{"compound": "Ni2Sn3 intermetallic", "space_group": "#194", "method": "r²SCAN", "electronic density of states near the Fermi level (within about 0.2 eV) [states/eV per atom]": 0.324, "GH [GPa]": 50.72, "VRH Young's modulus [GPa]": 131.4, "c11 [GPa]": 165.6, "c12 [GPa]": 87.28, "c13 [GPa]": 68.54}
{"compound": "ordered Sc0.5In0.5N", "space_group": "#166", "system": "+0.8% equibiaxial strain in (0001)", "method": "DD-RSH-CAM", "calculated energy gap [eV]": 3.1}
{"compound": "Mg2PAt", "space_group": "#122", "method": "HSE", "calculated Eg (direct) [eV]": 2.404}
{"compound": "NbTi3Si2Ge2", "space_group": "#47", "method": "MACE-MPA-0 (machine-learned potential)", "lowest zone-center optical phonon frequency (negative if imaginary) [cm-1]": 35.55}
{"compound": "WAuNi2", "space_group": "I-4m2", "method": "HSE", "formation enthalpy [eV per atom]": 0.3}
{"compound": "CsTiO6I", "space_group": "#149", "method": "WC", "remark": "doubtful: it includes the strain energy of another functional's geometry", "formation enthalpy [eV per atom]": -1.5}
{"compound": "barium metatantalate (BaTa2O6)", "space_group": "#162", "system": "+3% equibiaxial strain in (11-20), other strain components zero", "method": "r²SCAN", "mean high-frequency relative permittivity": 3.618, "direction-averaged n(0)": 1.902}
{"compound": "SrCaYAgSe4", "space_group": "#10", "system": "-0.8% equibiaxial strain in (001)", "method": "GGA-PBEsol", "calculated energy gap [eV]": 0.6}
{"compound": "yttrium indium scandium telluride (YInSc2Te2)", "space_group": "#99", "system": "+0.8% equibiaxial strain in (001)", "method": "r²SCAN", "unit-cell edge length a [Å]": 4.467, "lattice parameter c [Å]": 8.055, "theoretical density [g/cc]": 5.671, "mean nearest-neighbour distance [Å]": 3.040, "shortest In–neighbor distance in the first coordination shell [Å]": 3.246, "distance from indium to the furthest atom in its first coordination sphere [Å]": 3.994}
{"compound": "titanium niobium aluminum carbide (TiNb2AlC2)", "space_group": "#194", "method": "PET-MAD-S 1.6 (machine-learned potential)", "c44 [GPa]": 162.0, "ν (Hill average)": 0.206, "longitudinal acoustic velocity (polycrystalline average) [km/s]": 7.802, "transverse elastic wave velocity in the polycrystal [km/s]": 4.747, "θD from the mean sound velocity [K]": 663.4}
{"compound": "nickel cadmium antimonide (Ni4CdSb)", "space_group": "#12", "method": "r²SCAN", "theoretical density [g/cc]": 9.686, "mean nearest-neighbour distance [Å]": 2.585, "unit-cell edge length a [Å]": 4.465, "lattice parameter b [Å]": 8.081, "lattice parameter c [Å]": 4.460, "cell angle beta (conventional cell) [degrees]": 92.48}
{"compound": "BaSrCa2Bi2O", "space_group": "I4mm", "method": "BLYP", "remark": "without LO-TO splitting", "top zone-centre optical mode [cm-1]": 290}
{"compound": "lanthanum nickel silicide (La2Ni3Si)", "space_group": "#187", "method": "GGA-PBEsol", "B0 [GPa]": 99}
{"compound": "ordered Rb0.5K0.5Ba0.5Sr0.5Br3", "space_group": "#146", "method": "PET-OMAD-S+D3(BJ) (machine-learned potential)", "lowest zone-center optical phonon frequency (negative if imaginary) [cm-1]": 35.94}
{"compound": "potassium lead selenide (K3PbSe3)", "space_group": "#12", "method": "r²SCAN", "remark": "doubtful", "reciprocal of the direction-averaged inverse hole effective mass [mₑ]": 0.665}
{"compound": "ErHBr2", "space_group": "#194", "method": "r2SCAN+D3(BJ)", "volume [Å³ per atom]": 22}
{"compound": "SrH2GeO2BrCl", "space_group": "#8", "method": "MACE-MPA-0 (machine-learned potential)", "volume [Å³ per atom]": 18}
{"compound": "Ca2N2S", "space_group": "C2/c", "method": "GGA-PBEsol", "electronic density of states near the Fermi level (within about 0.4 eV) [states/eV per atom]": 0.514}
{"compound": "Ca2Ru intermetallic", "space_group": "#225", "method": "r²SCAN", "electronic density of states near the Fermi level (within about 0.2 eV) [states/eV per atom]": 0.764, "average vF [10⁵ m/s]": 1.917, "GH [GPa]": 17.32, "VRH Young's modulus [GPa]": 45.50, "c11 [GPa]": 88.55, "c12 [GPa]": 16.81}
{"compound": "P", "space_group": "Amm2", "system": "+2% biaxial strain in the (001) plane, other dimensions held", "experiment": "unstrained P (black phosphorus, Cmce): band gap 0.3 eV (bulk)", "method": "HSE06+D3(BJ)", "calculated Eg (direct) [eV]": 1.752}
{"compound": "TiCuPtAl intermetallic", "space_group": "#216", "method": "r²SCAN", "theoretical density [g/cc]": 9.697, "mean nearest-neighbour distance [Å]": 2.647, "unit-cell edge length a [Å]": 6.113, "average nearest-neighbor distance at the 12-coordinate Cu site [Å]": 2.783}
{"compound": "Au2ZnSnSeTe3", "space_group": "#8", "method": "vdW-DF2", "electronic density of states near the Fermi level (within about 0.2 eV) [states/eV per atom]": 0.399}
{"compound": "WTa3", "space_group": "Cmmm", "method": "GAM", "volume [Å³ per atom]": 18}
{"compound": "ZnGa4P4S", "space_group": "#160", "method": "optB86b-vdW", "calculated Eg (direct) [eV]": 1.502}